Simulation summary

[HSE06 hybrid DFT] Hf1 Li2 Mg1 N4 Zr1 in P3m1, #156: computed least direct gap = 2.16 eV, computed band gap with spin-orbit coupling = 1.09 eV